Simulation summary

According to r2SCAN, GaIn₃P₃As (space group Pmm2) (constrained to the In₃GaP₃Sb lattice) has a mean distance to the nearest neighbour of 2.527 Å and a mean distance from the As site to its 4 nearest neighbours of 2.651 Å.

At the PBEsol level, Y₄N₂O₃ (space group C2/m) shows a bulk modulus of 124 GPa.

According to vdW-DF, Ti₃MgN (space group Pm3̄m) has a formation energy of -0.8 eV per atom.

At the GFN1-xTB (tight binding) level, TaSi3C4 (space group R3m) shows a density of states within about 0.2 eV of the Fermi level of 0.407 states/eV per atom.

At the PBEsol level, ordered Nb₃Al₀.₅Ga₀.₅ (space group Pm3̄) shows a density of states within about 0.2 eV of the Fermi level of 1.393 states/eV per atom.

According to GLLB-SC, B₃N₂P (space group I4̄m2) (remark: doubtful) has a hole mass (harmonic mean over directions) of 0.422 m_e.

At the vdW-DF3-opt1 level, Ga4SeTe5 (space group R-3m) (remark: doubtful: it relaxed to a cell whose proportions differ from the given one's by over 8%) shows a density of states within about 0.2 eV of the Fermi level of 0.410 states/eV per atom.

At the MACE-MPA-0 (machine-learned potential) level, Ag₄NaBr₅ (space group I4/mmm) ((001) in-plane biaxial strain of -0.8%) shows an energy relative to the unstrained cell of 0.492 meV/atom and a mean in-plane stress, positive in tension of -0.397 GPa.